Q: What does vdW-DF-cx give for a thin film exposing the (100) face of HgIn2 (about 9 Å thick, with Zn for the outermost Hg) (remark: doubtful)?
A: The density of states N(E) averaged over approximately E_F ± 0.2 eV is 0.502 states/eV per atom.